Simulation summary

rutile SnO₂, Zn_{Sn}–Zn_{Sn} pair, charge -3, spin 1/2, about Cs symmetry, nucleus: Sn with 6 O at 2.02 to 2.09 Å, 4.84 Å from the atom with the most spin, mean of 2 alike | DD-PBE0 on HSE06 geometries (remark: the isotropic part lacks core polarization) | isotropic ¹¹⁹Sn hyperfine coupling a: 7.24 MHz | axial ¹¹⁹Sn hyperfine coupling b (A∥ = a + 2b): -0.76 MHz